Simulation summary

compound & symmetry & functional & result & measured \\
\hline
hexagonal Al1 In1 O3 & P6$_3$/mmc, hexagonal & GGA-PBE & elastic constant C33 297.6 GPa; elastic constant C44 110.8 GPa; Poisson's ratio (Hill average) 0.292; longitudinal speed of sound in a polycrystal 7.323 km/s; transverse speed of sound in a polycrystal 3.971 km/s; elastic Debye temperature 588.7 K & - \\
trigonal ordered Si$_{0.5}$Ge$_{0.5}$ & P3m1, trigonal & optB88-vdW & elastic constant C33 167.7 GPa; elastic constant C44 46.41 GPa & - \\
trigonal O2 Ti1 & P3$_1$21, trigonal & GGA-PBE & elastic constant C33 95.47 GPa; elastic constant C44 10.73 GPa; Poisson's ratio (Hill average) 0.400; longitudinal speed of sound in a polycrystal 6.360 km/s; transverse speed of sound in a polycrystal 2.594 km/s; elastic Debye temperature 321.6 K & O2 Ti1 (phase not stated): Poisson's ratio 0.28 (polycrystal, 298 K); O2 Ti1 (rutile, P42/mnm): longitudinal speed of sound 9400 m/s, or 9.4 km/s (average value), transverse speed of sound 5.4 km/s (single crystal); O2 Ti1 (tetragonal): Debye temperature 760 K (single crystal) \\
1T-HfSe2 & P-3m1 & PBE+D3(BJ) & elastic constant C33 46.47 GPa; elastic constant C44 14.43 GPa & - \\